Simulation summary

La2AcO4Br in P4/mmm by r2SCAN -> Br quadrupolar coupling magnitude 44.3 MHz, highest NQR transition frequency for Br 22.1 MHz
SrCoAsO6 in P312 by r2SCAN+U -> shortest As–O bond length 1.82 angstrom, shortest Co–O bond length 1.84 angstrom, shortest Sr–O bond length 2.52 angstrom